Calculated properties

Compound & Space group & System & Method & Remark & Result \\
\hline
Mg4Se3S & Pm-3m & - & DD-RSH-CAM with spin-orbit coupling & - & calculated band gap 3.16 eV \\
3C-SiC & - & wavelength: 589 & HSE06 with independent particles, at 589 nm & - & real part of the refractive index at 589 nm from HSE06 bands (provided the direct gap exceeds the photon energy) 2.50; optical birefringence at λ = 589 nm calculated from HSE06 bands (provided ħω is below the direct bandgap) 0.000 \\
PtSnTe & Pbca & - & r²SCAN & - & mean atomic volume 23.8 Å³ per atom \\
ScBeAlSiC$_3$ & No. 186 & - & r²SCAN & - & rigidity modulus 165 GPa; Young's modulus 385 GPa \\
NaLiCr2O7 & Cmcm & - & r2SCAN+rVV10 & - & ρ 2.29 g cm⁻³; energy relative to competing phases 194 meV/atom; cohesive energy (E$_{coh}$) 4.54 eV/atom \\
ThAgSbO & No. 129 & - & r²SCAN & - & mean atomic volume 20.6 Å³ per atom \\
Li$_2$PbO$_2$ (lithium lead oxide) & No. 139 & - & r²SCAN & - & mean atomic volume 11.1 Å³ per atom \\
Sr$_4$GeS$_2$ & No. 141 & v$_{\mathrm{S}}^{×}$, in the sulfur-rich limit & r²SCAN & - & E$_f$ 5.00 eV \\
NiSc$_6$S$_5$ (nickel scandium sulfide) & No. 12 & - & r²SCAN & - & magnetic moment 0.00 μB per atom \\
Sr$_2$Si$_3$O$_8$ & No. 4 & - & r²SCAN & - & rigidity modulus 35 GPa; Young's modulus 88 GPa \\
TaGaSi (tantalum gallium silicide) & No. 63 & (010)-oriented surface & r²SCAN & on (010), next to Ta & kinetic barrier to dissociative adsorption of H$_2$ gas with the r2SCAN meta-GGA 0.25 eV; ΔE‡_diss(H$_2$*, r²SCAN) 0.31 eV; H$_2$ dissociation TS energy (r2SCAN) 0.25 eV \\
CdIn2GeP4 & I-42m & (110) surface & r2SCAN+rVV10 & - & surface energy per unit area 0.86 J/m^2 \\
Na$_2$Al$_2$O(BO$_3$)$_2$ & No. 163 & - & r²SCAN & - & heat of formation -2.77 eV/atom \\
α-CuInSe$_2$ & - & - & r²SCAN & - & lowest E$_f$ (antisite pair) 0.78 eV \\
Al$_3$VO$_6$ (aluminum vanadium oxide) & No. 7 & (001)-oriented surface & r2SCAN+U & - & surface energy per unit area 1.64 J/m^2 \\
Ba$_2$FeS$_4$ (barium iron sulfide) & No. 62 & - & r2SCAN+rVV10 & - & calculated band gap 0.00 eV \\
MgHf$_2$TiN$_4$ (magnesium hafnium titanium nitride) & No. 123 & - & r²SCAN & - & bulk modulus B 259 GPa \\
ScReC$_2$ (scandium rhenium carbide) & No. 160 & (10$\bar{1}$1)-oriented surface & r²SCAN & - & surface energy per unit area 2.49 J/m^2 \\
Na$_9$Ba$_{10}$AgTe$_{10}$F$_{10}$ & No. 81 & - & r2SCAN+rVV10 & - & calculated band gap 2.98 eV \\
intermetallic NiPt$_2$Sn$_6$ & No. 71 & - & r²SCAN & - & magnetic moment 0.00 μB per atom \\
Cu$_4$TiS$_4$ (copper titanium sulfide) & No. 160 & - & HSE06 & - & magnetic moment 0.00 μB per atom \\
AgAl$_3$As$_2$S$_2$ & No. 115 & - & r²SCAN & - & mean atomic volume 22.1 Å³ per atom \\
Sn$_4$NbO$_6$ (tin niobium oxide) & No. 18 & - & r²SCAN & - & ρ 4.84 g cm⁻³; energy relative to competing phases 96 meV/atom; cohesive energy (E$_{coh}$) 5.05 eV/atom \\
intermetallic LuScMg$_4$Rh$_4$ & No. 123 & - & r²SCAN & - & magnetic moment 0.00 μB per atom \\
ordered Cs$_{0.5}$Rb$_{0.5}$CdBr$_{0.5}$Cl$_{2.5}$ & No. 26 & (111)-oriented surface & r2SCAN+rVV10 & - & surface energy per unit area 0.35 J/m^2 \\
Sr2HfO4 & P42/ncm & - & HSE06 & - & calculated smallest valence-to-conduction band separation at the same k-point 5.49 eV; calculated E$_g$ (with SOC) 5.41 eV \\
Ti$_8$Pt$_8$Si$_7$As & No. 216 & - & PBEsol & - & heat of formation -0.94 eV/atom \\
Si$_2$BP & No. 122 & - & r²SCAN & - & mean atomic volume 15.2 Å³ per atom \\
CuMgHgInTe4 & I-4 & - & HSE06 & - & magnetic moment 0.00 μB per atom \\
Cs$_2$Sc$_3$MgIr$_8$Al$_2$Ge$_2$ & No. 139 & - & r2SCAN+rVV10 & - & heat of formation -0.67 eV/atom \\
intermetallic La$_2$Tl & No. 187 & - & r²SCAN & - & rigidity modulus 21 GPa; Young's modulus 54 GPa \\
MgBe$_2$Te$_2$Se & No. 156 & - & r2SCAN+rVV10, harmonic & - & lowest Γ-point optical phonon frequency (r2SCAN, negative if imaginary) 23 cm⁻¹; r2SCAN wavenumber of the highest optical mode at Γ excluding the non-analytical term 528 cm⁻¹; lowest wavenumber of the cell-doubling phonons calculated with r2SCAN (negative if imaginary) 10 cm⁻¹; largest imaginary phonon frequency (r2SCAN, given as negative, 0 if none) 0 cm⁻¹; ω$_{max}$ (r2SCAN) 532 cm⁻¹; mean phonon wavenumber at the r²SCAN level 250 cm⁻¹ \\